Relaxed structures from a DFT study of In on Hf's site next to interstitial Li in HfO2 (P21/c)

They can include metastable forms, forms that only their symmetry keeps from distorting, and reference structures, such as a clean host or a free molecule. Many lattices were held, and may come from another functional. Learned potentials proposed many of the starting structures, and made any amorphous part.

A supercell with the defect (47 Hf, 1 In, 1 Li and 96 O atoms, charge +1, net moment 1 μB), relaxed in HSE06:
145
Lattice="-4.2489 10.3633 -5.2169 4.2489 10.3633 5.2169 11.0918 -5.1816 -5.2374" pbc="T T T"
Hf 7.735 5.401 -8.931
O 6.164 6.516 -7.96
O 6.651 3.837 -7.729
O 6.645 9.027 -7.733
O 8.498 0.854 -7.05
O 3.359 6.043 -7.032
O 8.472 6.052 -7.048
O 8.473 11.234 -7.041
Hf 5.095 4.966 -6.755
Hf 5.091 10.151 -6.771
Hf 7.309 2.359 -6.32
Hf 2.22 7.582 -6.298
Hf 7.303 7.554 -6.318
O 9.036 -1.787 -6.106
O 3.933 3.452 -6.043
O 9.018 3.455 -6.034
O 9.018 8.642 -6.028
O -1.213 8.669 -6.005
O 3.921 8.656 -6.032
O 10.846 -3.93 -5.351
O 10.864 1.262 -5.35
O 5.737 11.623 -5.351
O 5.744 1.245 -5.339
O 5.74 6.438 -5.343
O 10.828 6.425 -5.35
O 0.636 6.485 -5.323
O 0.625 11.631 -5.329
O 10.863 11.614 -5.346
O 6.224 3.921 -5.116
O 1.109 9.123 -5.109
O 6.225 9.109 -5.123
O 8.055 1.706 -4.443
O 2.947 6.915 -4.425
O 8.053 6.887 -4.437
O -2.187 12.088 -4.419
O 2.953 12.058 -4.428
O 8.052 12.076 -4.436
Hf 9.763 -2.385 -4.157
Hf 9.766 2.8 -4.155
Hf 4.691 13.109 -4.154
Hf 4.656 2.81 -4.14
Hf -0.456 8.002 -4.133
Hf 4.665 7.985 -4.141
Hf 9.763 7.977 -4.146
Hf -0.478 13.176 -4.138
Hf 9.778 13.152 -4.144
Hf 6.872 0.226 -3.696
Hf 11.984 0.219 -3.713
Hf 1.771 5.405 -3.682
Hf 6.874 5.393 -3.703
Hf 11.977 5.396 -3.725
Hf 1.765 10.575 -3.69
Hf 6.892 10.561 -3.714
Hf 12.023 10.551 -3.708
Hf 6.894 15.739 -3.704
O 8.585 -0.876 -3.44
O 3.493 4.323 -3.422
O 8.576 4.279 -3.401
O -1.645 9.491 -3.406
O 3.482 9.486 -3.417
O 8.598 9.477 -3.417
O 8.601 14.667 -3.428
O 3.389 14.562 -3.299
O 5.303 1.336 -2.725
O 10.42 1.337 -2.74
O 0.196 6.528 -2.718
O 5.316 6.515 -2.724
O 10.409 6.506 -2.717
O 0.187 11.7 -2.717
O 5.334 11.681 -2.749
O 10.436 11.677 -2.736
O 5.308 16.876 -2.733
O 5.783 14.215 -2.553
O 5.77 -1.331 -2.5
O 5.789 3.846 -2.495
O 10.903 3.852 -2.517
O 0.67 9.035 -2.498
O 5.796 9.019 -2.505
O 10.902 9.008 -2.5
O 0.635 14.216 -2.495
O 0.754 3.918 -2.449
O 2.492 0.888 -1.825
O 7.629 0.898 -1.83
O 2.529 6.085 -1.817
O 7.626 6.062 -1.832
O 12.735 6.104 -1.841
O 2.5 11.229 -1.804
O 7.639 11.231 -1.834
O 2.53 16.462 -1.837
Hf 4.211 -0.203 -1.526
Hf -0.853 4.982 -1.536
Hf 4.223 4.97 -1.532
Hf 9.322 4.953 -1.541
Hf -0.912 10.133 -1.528
Hf 4.225 10.131 -1.542
Hf 9.339 10.147 -1.541
Hf -0.913 15.329 -1.51
Hf 4.3 15.435 -1.542
Hf 1.329 2.401 -1.094
Hf 6.431 2.378 -1.077
Hf 11.562 2.381 -1.106
Hf 6.442 7.545 -1.089
Hf 1.333 7.564 -1.083
Hf 1.267 12.712 -1.113
Hf 6.483 12.738 -1.127
O 3.036 13.858 -1.103
Hf 1.337 17.922 -1.071
Hf 11.448 7.553 -1.039
O 3.053 3.47 -0.8
O 13.27 3.468 -0.814
O 8.156 8.64 -0.794
O 3.042 8.658 -0.792
O 8.121 3.512 -0.732
O 4.943 11.577 -0.175
O 4.869 6.444 -0.104
O 9.958 6.413 -0.101
O 5.411 14.363 0.012
O 0.213 3.928 0.119
O 5.35 3.935 0.122
O 10.472 3.911 0.087
O 0.236 9.108 0.111
O 5.359 9.092 0.119
O 10.457 9.093 0.114
O 0.242 14.276 0.111
O 0.24 19.463 0.119
O 7.208 6.826 0.787
O 2.069 6.908 0.804
O 12.281 6.902 0.788
O 2.028 12.125 0.787
O 7.182 12.098 0.784
O 2.091 17.244 0.794
In 3.91 13.152 0.877
Hf 3.776 8.006 1.082
Hf 8.871 7.997 1.089
Hf 5.935 5.42 1.538
Hf 6 10.597 1.522
O 2.601 4.317 1.808
O 2.604 9.507 1.815
O 7.699 9.487 1.808
O 2.628 14.611 1.817
O 4.434 6.526 2.502
O 4.397 11.74 2.516
O 4.913 9.041 2.727
Li 2.54 12.758 2.758
Hf 3.368 10.125 3.707
